Crystal & Symmetry & Theory & Remark & Mixing energy relative to Au$_2$Al and Ag$_2$Al in the I4/mmm structure [meV atom⁻¹] \\
\hline
Ag-Au-Al compound AgAu$_3$Al$_2$ & Amm2, No. 38 & EAM (force field) & doubtful: the cell and its end members may not have kept one structure & -3.154 \\